DFT results

## Si2N2O on (001)-oriented Si, N dangling bond (backed by two Si) (charge -1; 4.5 Å into the amorphous Si2N2O from the interface; nearest its centre are N at 0.0 Å, Si at 1.6 Å and Si at 1.6 Å) in a stack
PBEsol on HSE06 geometries results
remark: atoms' shifts narrowly missed their lab check; one small model of the interface
initial-state N 1s binding-energy shift caused by the defect (one atom 2.9 Å from the defect's centre, the lower in value of 2 sorts there): -0.74 eV
initial-state N 1s binding-energy shift caused by the defect (one atom 2.9 Å from the defect's centre, the higher in value of 2 sorts there): -0.65 eV
initial-state O 1s binding-energy shift caused by the defect (one atom 2.9 Å from the defect's centre): -0.83 eV
initial-state Si 2p binding-energy shift caused by the defect (one atom 3.0 Å from the defect's centre): -0.52 eV
initial-state N 1s binding-energy shift caused by the defect (one atom 3.0 Å from the defect's centre, the lower in value of 2 sorts there): -0.63 eV
initial-state N 1s binding-energy shift caused by the defect (one atom 3.0 Å from the defect's centre, the higher in value of 2 sorts there): -0.51 eV

## Si3N4 on (001)-oriented Si, N dangling bond (backed by two Si) (charge +1; 0.7 Å into the Si from the interface; nearest its centre are N at 0.0 Å, Si at 1.7 Å and Si at 1.8 Å) in a stack
PBEsol on HSE06 geometries results
remark: atoms' shifts narrowly missed their lab check; one small model of the interface
initial-state N 1s binding-energy shift caused by the defect (one atom 3.8 Å from the defect's centre): 0.09 eV
initial-state N 1s binding-energy shift caused by the defect (one atom 3.9 Å from the defect's centre): 0.29 eV
initial-state Si 2p binding-energy shift caused by the defect (one atom 4.0 Å from the defect's centre): 0.25 eV

## SiO2 on Si3N4 (model 2), N dangling bond (backed by two Si) (charge -1; 5.1 Å into the amorphous Si3N4 from the interface; nearest its centre are N at 0.0 Å, Si at 1.6 Å and Si at 1.6 Å) in a stack
PBEsol on HSE06 geometries results
remark: atoms' shifts narrowly missed their lab check; one small model of the interface
initial-state N 1s binding-energy shift caused by the defect (one atom 0.0 Å from the defect's centre): -2.21 eV
initial-state Si 2p binding-energy shift caused by the defect (one atom 1.6 Å from the defect's centre, the lower in value of 2 sorts there): -1.20 eV
initial-state Si 2p binding-energy shift caused by the defect (one atom 1.6 Å from the defect's centre, the higher in value of 2 sorts there): -1.10 eV
initial-state N 1s binding-energy shift caused by the defect (one atom 2.7 Å from the defect's centre, the 3rd highest in value of 3 sorts there): -0.99 eV
initial-state N 1s binding-energy shift caused by the defect (one atom 2.7 Å from the defect's centre, the 2nd highest in value of 3 sorts there): -0.75 eV
initial-state N 1s binding-energy shift caused by the defect (one atom 2.7 Å from the defect's centre, the highest in value of 3 sorts there): -0.65 eV

## m-HfO2(001) between two TaN(001) contacts, O on N's site (in the electrode's outer plane; nearest its centre are O at 0.0 Å, Ta at 2.1 Å and Ta at 2.2 Å) in a stack
PBEsol on r2SCAN geometries results
remark: atoms' shifts narrowly missed their lab check; one small model of the interface; the stack has a lower, rebuilt form
initial-state N 1s binding-energy shift caused by the defect (one atom 2.9 Å from the defect's centre): -0.05 eV
initial-state N 1s binding-energy shift caused by the defect (mean over 2 atoms 3.0 Å from the defect's centre): 0.03 eV
initial-state O 1s binding-energy shift caused by the defect (one atom 3.0 Å from the defect's centre): 0.10 eV
initial-state O 1s binding-energy shift caused by the defect (mean over 2 atoms 3.1 Å from the defect's centre): 0.04 eV
initial-state N 1s binding-energy shift caused by the defect (one atom 3.1 Å from the defect's centre, the lower in value of 2 sorts there): 0.01 eV
initial-state N 1s binding-energy shift caused by the defect (one atom 3.1 Å from the defect's centre, the higher in value of 2 sorts there): 0.07 eV

## monoclinic ZrO2(010) between TiN(001) electrodes with 5.5 more O per nm², interstitial N (0.7 Å outside the electrode's outer plane; nearest its centre are N at 0.0 Å, N at 1.4 Å and Ti at 2.0 Å) in a stack
PBEsol on r2SCAN geometries results
remark: atoms' shifts narrowly missed their lab check; one small model of the interface; includes a wider rearrangement of the stack
initial-state N 1s binding-energy shift caused by the defect (one atom 1.4 Å from the defect's centre): 0.74 eV
initial-state Ti 2p binding-energy shift caused by the defect (mean over 2 atoms 2.0 Å from the defect's centre): -0.56 eV
initial-state Zr 3d binding-energy shift caused by the defect (one atom 2.3 Å from the defect's centre): 0.07 eV
initial-state O 1s binding-energy shift caused by the defect (one atom 2.5 Å from the defect's centre, the lower in value of 2 sorts there): -0.19 eV
initial-state O 1s binding-energy shift caused by the defect (one atom 2.5 Å from the defect's centre, the higher in value of 2 sorts there): -0.11 eV
initial-state O 1s binding-energy shift caused by the defect (one atom 2.6 Å from the defect's centre): 0.02 eV

## TiN(001)/amorphous Al2O3/TiN(001) with an excess of 5.2 O atoms nm⁻², interstitial N (1.0 Å outside the electrode's outer plane; nearest its centre are N at 0.0 Å, N at 1.3 Å and Al at 1.9 Å) in a stack
PBEsol on r2SCAN geometries results
remark: atoms' shifts narrowly missed their lab check; one small model of the interface; the stack has a lower, rebuilt form; includes a wider rearrangement of the stack; atoms move off their sites
initial-state N 1s binding-energy shift caused by the defect (one atom 1.3 Å from the defect's centre): 1.17 eV
initial-state Al 2p binding-energy shift caused by the defect (one atom 1.9 Å from the defect's centre): -0.45 eV
initial-state Ti 2p binding-energy shift caused by the defect (one atom 2.0 Å from the defect's centre, the lower in value of 2 sorts there): -0.20 eV
initial-state Ti 2p binding-energy shift caused by the defect (one atom 2.0 Å from the defect's centre, the higher in value of 2 sorts there): -0.06 eV
initial-state O 1s binding-energy shift caused by the defect (one atom 2.5 Å from the defect's centre): -0.48 eV
initial-state O 1s binding-energy shift caused by the defect (one atom 2.6 Å from the defect's centre): -0.42 eV

## Al0.25Ga0.75N capped with Si3N4 on its polar surfaces, N dangling bond (backed by two Si) (charge +1; 3.5 Å into the amorphous Si3N4 from the interface at the metal face (0001) of Al0.25Ga0.75N; nearest its centre are N at 0.0 Å, N at 1.6 Å and Si at 1.7 Å) in a stack
PBEsol on HSE06 geometries results
remark: atoms' shifts narrowly missed their lab check; one small model of the interface
initial-state N 1s binding-energy shift caused by the defect (one atom 2.9 Å from the defect's centre, the lower in value of 2 sorts there): 0.17 eV
initial-state N 1s binding-energy shift caused by the defect (one atom 2.9 Å from the defect's centre, the higher in value of 2 sorts there): 0.50 eV
initial-state Si 2p binding-energy shift caused by the defect (one atom 3.0 Å from the defect's centre): 0.78 eV
initial-state N 1s binding-energy shift caused by the defect (one atom 3.0 Å from the defect's centre, the 3rd highest in value of 3 sorts there): 0.34 eV
initial-state N 1s binding-energy shift caused by the defect (one atom 3.0 Å from the defect's centre, the 2nd highest in value of 3 sorts there): 0.46 eV
initial-state N 1s binding-energy shift caused by the defect (one atom 3.0 Å from the defect's centre, the highest in value of 3 sorts there): 0.68 eV